First-principles data

crystal	symmetry	case	theory	300 K Seebeck coefficient when doped to 1e+18 carriers per cubic centimeter [μV/K]	300 K Seebeck coefficient when doped to 1e+19 carriers per cubic centimeter [μV/K]	300 K Seebeck coefficient when doped to 1e+20 carriers per cubic centimeter [μV/K]	300 K Seebeck coefficient when doped to 1e+21 carriers per cubic centimeter [μV/K]
tetragonal BeCdSi2As4	I-4	holes in the valence band	HSE06 with spin–orbit coupling	401	231	117	50